DFT results

According to r²SCAN + spin-orbit coupling, C6H8ClNO3 [P21/c, No. 14] has a r2SCAN gap with the coupling of 3.23 eV.
According to r²SCAN + spin-orbit coupling, Pb2Cs3Cl7 [I4/mmm, No. 139] has a r2SCAN gap with the coupling of 1.74 eV.
According to r²SCAN + spin-orbit coupling, MgAg2BaF6 [P21/c, No. 14] has a r2SCAN gap with the coupling of 2.65 eV.
At the r²SCAN + spin-orbit coupling level, C7H9CuIN [C2/c, No. 15] shows a r2SCAN gap with the coupling of 1.50 eV.